DFT results

With PBE, we obtain for a thin (110)-oriented layer of TaAl (t_film ≈ 12 Å, surface ∥ parent {100}_cubic, outermost Al → Si) a density of states within about 0.2 eV of the Fermi level of 0.556 states/eV per atom.
Calculations on an atomically thin sheet of rhombohedral GeBiSbSe4 in R3m, rhombohedral (number of layers: 1) with rev-vdW-DF2 (remark: doubtful) yield a work function of 5.85 eV.
Calculations on the (110) facet of tetragonal TiWAgCu2 in I4mm, tetragonal (thickness t = 5.7 Å) with r2SCAN yield a surface energy of 2.02 J/m².
Calculations on hexagonal ZrMoN2 in P-6m2, hexagonal with PBE yield an elastic constant C33 of 396.8 GPa and an elastic constant C44 of 130.7 GPa.
With PBE+D3(BJ), we obtain for a neutral hydrogen interstitial (H_{i}) in hexagonal ordered W0.75Mo0.25S2 in P-6m2, hexagonal (48-site supercell, all Δμ = 0 relative to the elemental phases) a formation energy of 1.65 eV.
With r2SCAN, we obtain for phosphorus at the oxygen position (P_{O}) in a sheet of caustic soda (25% P substitution) a net spin moment of the cell of 1 μB.
With PBE0@PBE, we obtain for Pb substituting for Al in AlPO4 in I-4 (under -1% of biaxial strain in the (001) plane, 1 in 8) a calculated widest gap near the Fermi level of 4.286 eV, a calculated gap between filled and empty levels of 2.065 eV, a net spin moment of the cell of 1 μB and a largest spin moment on one atom of 0.196 μB. Experimentally, undoped AlPO4 (phase not stated) has an optical gap of 8.1 eV.
With r2SCAN+D3(BJ), we obtain for monoclinic ordered BiSbSe1.5S1.5 in Pm, monoclinic an electron effective mass of 0.22 electron masses.